Simulation summary

[DFT-r2SCAN] Si (Fd-3m), substitutional Cd on the Si site at a perfect screw dislocation, Burgers vector 1/2⟨110⟩, line along ⟨110⟩, core structure: glide set, reconstructed with a double period, one defect per 15.4 Å of line: distance from Cd to its nearest atom (in the bulk, charge -1) = 2.48 Å, Löwdin charge of Cd (in the bulk, charge -1) = 1.28 e, Hirshfeld moment of Cd (in the bulk, charge -1) = 0.14 μB
[DFT-r2SCAN] ZnO (P63mc), Cd on Zn's site at the threading edge (a-type) dislocation, Burgers vector 1/3⟨11-20⟩, line along [0001], glide plane (1-100), core structure: 8 ring, one defect per 10.4 Å of line: distance from Cd to its nearest atom (in the bulk, charge 0) = 2.16 Å, Löwdin charge of Cd (in the bulk, charge 0) = 1.44 e, relaxation volume (in the bulk, charge 0) = 7.5 Å³